Simulation summary

[DFT-r2SCAN] Ba2Pt6InAl (R-3m): ρλ along the worst axis = 167 ×10⁻¹⁶ Ω m²
[DFT-r2SCAN] tetragonal Ba1 Ga2 Ge1 Mn1 (P4/mmm, No. 123): ρλ along the worst axis = 34.8 ×10⁻¹⁶ Ω m²